Q: What does DFT (r2SCAN) give for Ga2RhZr6 [P-62m, hexagonal]?
A: The atomic volume is 20.4 A^3/atom.